Calculated properties

Si_Co at the CSL interface between B20-type CoSi(001) and Ti(0001), one antisite per 1.15 nm² of interface, 6:15 surface-cell match, rotation angle 0°, Ti under 3.4% and -0.5% in-plane strain; DFT-r2SCAN (remark: not checked against measurements; an idealized interface, with no sites tried inside the Ti; the partner has distorted; r2SCAN probably overstates its magnetism; a lower, rearranged form isn't counted; may not be fully relaxed; the host has moments that may be an artifact; the interface was relaxed in a higher electronic state; the conductor would break within itself first); free-surface segregation energy of an antisite atom from a substitutional site in bulk CoSi to the CoSi fracture surface (negative if bound) -2.14 eV